Simulation summary

thermal ALD of W on W(110) from WOCl4, then NH3, then H2, doses: 10 Pa for 2 s then 100 Pa for 10 s then 100 Pa for 10 s, with 5 s purges by a mean-field microkinetic model on optB88-vdW//rev-vdW-DF2 (worse than guessing on published processes) (remark: this model missed its lab check; depends on steps whose barriers are unknown; saturation is unsure, as dense layers rebuild the surface; self-limited growth) => net W growth per cycle (400 °C) 0.63 atoms/nm²